First-principles data

borophosphosilicate glass with three B and two P to 14 Si (modelled as Si28B6P4O75), reaction P-O + H2S → P-SH + H-O of one molecule with one P-O bond, at one 1.57 Å bond picked for a low transition state and for a low product, with the attacked P bonded to 4 O, and the leaving O to 1 P and 1 Si at an angle of 151° to the bond | r2SCAN on r2SCAN+rVV10 geometries (remark: the same calculation in r2SCAN+rVV10 missed its lab check on reaction energies; the glass is a bond-switching model) | net reaction energy E_rxn (reference: molecule in vacuum and empty glass matrix, negative values favorable): 0.24 eV
splitting of adsorbed SiH₃I into adsorbed SiH₃ and one iodine adatom on the silicon-terminated (210) face of HfSi (axis lengths b < c < a) | RPBE//rev-vdW-DF2 (remark: not checked against measurements) | reaction energy for separately adsorbed reactants and products: -0.30 eV